DFT results

α-Sn, sheared by +4.5% between the [001] and [110] axes; hybrid DFT (HSE06); theoretical band gap 0.00 eV [experimental value: unstrained Sn (α (gray tin), Fd-3m): band gap 0.0 eV (zero-gap)]
sodium tantalum fluoride NaTaF₆ (Fm3̄m, No. 225), (111) in-plane biaxial strain of +3%, no out-of-plane cell relaxation; DD-r2SCANH; theoretical band gap 13.24 eV